Computed values

[GGA-PBEsol] Nb3WFe2 (space group P4/mmm), AFM, alternating (100) planes: density of states within about 0.4 eV of the Fermi energy = 0.943 states/eV per atom, largest on-site spin moment = 0.938 Bohr magnetons, energy relative to the ferromagnetically initialized state = 18.30 meV per Fe atom
[r2SCAN+D3(BJ)] NbP6O12 (space group R-3), +2.4% (0001) biaxial strain: density of states within about 0.4 eV of the Fermi energy = 0.289 states/eV per atom, energy relative to the unstrained structure = 0.960 meV/atom, average in-plane normal stress (+ tensile, − compressive) = 0.774 GPa
[GGA-PBEsol] FeCo3Ru4Ni6 (space group Pm): density of states within about 0.4 eV of the Fermi energy = 1.352 states/eV per atom, DOS spin polarization near EF = -4.00 %, largest on-site spin moment = 2.353 Bohr magnetons
[TM] AgTl5 (space group I4/mcm): density of states within about 0.4 eV of the Fermi energy = 0.432 states/eV per atom
[GGA-PBEsol] Y7In2Se3 (space group C2/m), +3% biaxial strain in the (001) plane, other dimensions held: density of states within about 0.4 eV of the Fermi energy = 0.892 states/eV per atom, energy relative to the unstrained structure = 18.02 meV/atom, average in-plane normal stress (+ tensile, − compressive) = 3.488 GPa
[BEEF-vdW] AgCu8In3 (space group R3m): density of states within about 0.4 eV of the Fermi energy = 0.367 states/eV per atom
[TASK] Ga5AlN2Sb4 (space group P3m1), on the lattice of Ga5AlN2As4: density of states within about 0.4 eV of the Fermi energy = 0.113 states/eV per atom
[DFT-LDA] NiAlCl6 (space group C2/m), +4.5% (100) biaxial strain: density of states within about 0.4 eV of the Fermi energy = 0.392 states/eV per atom, DOS spin polarization near EF = 55.23 %, largest on-site spin moment = 0.634 Bohr magnetons
[r²SCAN] HfTi2Cr2N5 (space group R3m), R3m order with 10% unlike pairs (remark: not the ground state): density of states within about 0.4 eV of the Fermi energy = 0.297 states/eV per atom, DOS spin polarization near EF = -0.28 %, largest on-site spin moment = 2.667 Bohr magnetons
[r²SCAN] Sc6Ru3Pd2 (space group Immm): density of states within about 0.4 eV of the Fermi energy = 0.486 states/eV per atom
[GGA-PBEsol] Lu3ZrRu4 (space group C2/m): density of states within about 0.4 eV of the Fermi energy = 0.781 states/eV per atom, polycrystalline shear modulus in the Voigt-Reuss-Hill approximation = 68.62 GPa, Hill-averaged Young's modulus = 179.3 GPa, Voigt-Reuss-Hill Poisson ratio ν_VRH = 0.307, aggregate compressional wave velocity VP = 4.505 km/s, speed of sound (shear waves, polycrystal) = 2.378 km/s
[HSE] MnCoPd2Fe8 (space group I4mm): density of states within about 0.4 eV of the Fermi energy = 0.380 states/eV per atom, DOS spin polarization near EF = -46.01 %, largest on-site spin moment = 4.124 Bohr magnetons